Calculated properties

We ran hybrid DFT (HSE06) on CaLa2SnO in P4/mmm, No. 123 (remark: doubtful: it includes the strain energy of another functional's geometry) and found that its formation energy is -1.56 eV/atom.

We ran hybrid DFT (HSE06) on RuIrGeSi in Cmmm, No. 65 and found that its formation energy is -0.45 eV/atom.